Simulation summary

## LaCoSc4I8 (P4/m)
r²SCAN+U+rVV10 results
average volume per atom: 35.5 Å³ per atom

## Ca3PrPd2Hg2 (P4/mmm)
r²SCAN results
remark: 4f moments left out; the magnetic order is undecided
maximum local moment m_max: 0.20 μB
saturation magnetic polarisation Js: 0.03 T
absolute DOS spin polarization at EF: 6 %
magnetic energy difference ΔE = E_other − EFM (lowest-energy other order): 2 meV per magnetic atom

## tetragonal LaMnCoSi2 (I-4m2, tetragonal)
r²SCAN results
average volume per atom: 17.2 Å³ per atom

## Tl2TcCl6 (Fm-3m)
r²SCAN+rVV10 results
calculated VBM–CBM gap: 1.76 eV

## monoclinic Li2ZrBr5Cl (Cc, monoclinic)
HSE06 results
calculated Eg^dir: 4.00 eV

## tetragonal SrRu2As2 (I4/mmm, tetragonal)
r²SCAN+rVV10 results
average volume per atom: 19.5 Å³ per atom

## tetragonal SCl4F2 (I-4, tetragonal)
r²SCAN+D4 results
average volume per atom: 23.9 Å³ per atom

## orthorhombic RbInH2 (Cmcm, orthorhombic)
r²SCAN results
calculated Eg^dir: 1.23 eV

## monoclinic CuFe2O4 (C2/c, monoclinic)
r²SCAN results
maximum local moment m_max: 3.77 μB
saturation magnetic polarisation Js: 0.16 T
magnetic energy difference ΔE = E_other − EFM (lowest-energy other order): -214 meV per magnetic atom
lab value: CuFe2O4 (phase not stated): saturation magnetisation = 0.17 T (saturation)

## monoclinic P3N3Br10 (Cm, monoclinic)
r²SCAN+D4 results
calculated VBM–CBM gap: 2.45 eV

## orthorhombic ZrTaW (Imma, orthorhombic)
GGA-PBE results
bulk modulus: 182 GPa

## monoclinic Cs2Pb3F14 (C2/m, monoclinic)
r²SCAN results
average volume per atom: 19.9 Å³ per atom

## orthorhombic ThTa2N4 (Cmcm, orthorhombic)
r²SCAN results
net magnetization: 0.00 μB per atom

## monoclinic TcOF2 (Cc, monoclinic)
r²SCAN results
average volume per atom: 12.9 Å³ per atom

## tetragonal TiHg (P4/nmm, tetragonal)
r²SCAN results
E_f: -0.04 eV/atom

## monoclinic ScCrF5 (C2/m, monoclinic)
GGA-PBEsol results
average volume per atom: 15.2 Å³ per atom

## orthorhombic NbCoB2 (Pnma, orthorhombic), treated as non-magnetic
r²SCAN results
bulk modulus: 297 GPa

## RbPbSb (P63mc)
HSEsol results
net magnetization: 0.00 μB per atom

## tetragonal GdZr4C4N (P4/nmm, tetragonal)
r²SCAN results
E_f: -1.12 eV/atom

## cubic K2SnF6 (Fm-3m, cubic), treated as non-magnetic
r²SCAN results
mass per unit volume: 3.45 g/cm^3
cohesive energy: 4.08 eV/atom

## BeCO3·H2O (Cc)
HSE06 results
calculated Eg^dir: 7.86 eV
mass per unit volume: 1.97 g/cm^3
energy relative to competing phases: 26 meV/atom

## tetragonal TaNb4Si3 (I4/mcm, tetragonal)
GGA-PBE results
net magnetization: 0.00 μB per atom

## orthorhombic CaLa2TaSb5 (Cmcm, orthorhombic)
r²SCAN results
mass per unit volume: 7.36 g/cm^3
energy relative to competing phases: 58 meV/atom
cohesive energy: 4.33 eV/atom
density of states at the Fermi level: 0.36 per eV per atom

## monoclinic Eu(OH)I2 (P21/m, monoclinic)
r²SCAN results
remark: the magnetic order is undecided
net magnetization: 1.20 μB per atom

## tetragonal NbOs2Ir (P4/mmm, tetragonal)
r²SCAN results
E_f: -0.30 eV/atom

## CsAs3F10 (P21/m)
r²SCAN results
net magnetization: 0.00 μB per atom

## SrFeGe (P21/m)
r²SCAN results
E_f: -0.29 eV/atom

## BiSb3Cl2 (Pnma)
HSEsol results
calculated Eg^dir: 0.91 eV
calculated band-gap energy (incl. SOC): 0.79 eV
mass per unit volume: 5.52 g/cm^3
energy relative to competing phases: 56 meV/atom

## hexagonal VNi3B4 (P63/m, hexagonal)
GGA-PBE results
E_f: -0.34 eV/atom

## cubic Rb2CuInCl6 (Fm-3m, cubic)
HSE06 results
calculated VBM–CBM gap: 1.25 eV

## V2O2N (Cc)
r²SCAN results
calculated VBM–CBM gap: 0.00 eV

## orthorhombic Sc3Co2CuC3 (Cccm, orthorhombic)
r²SCAN results
E_f: -0.34 eV/atom